Calculated properties

With r²SCAN, we obtain for L21 Au₂CeIn a near-Fermi-level density of states (DOS, window half-width ≈ 0.2 eV) of 0.675 states/eV per atom, a spin polarization near the Fermi level of 26.46 % and a maximum site-projected spin moment of 0.906 μB. With HSE06, we obtain for Al₂CuPTe₂ (space group I-4m2, No. 119) a calculated VBM–CBM gap of 1.6 eV. With PBEsol, we obtain for the potassium tin oxide K₂Sn₂O₅ (space group C2/m, No. 12) a ΔEf of -1.6 eV atom⁻¹. With SCAN, we obtain for GeNiPtSi (space group Pm, No. 6) a calculated VBM–CBM gap of 0.0 eV.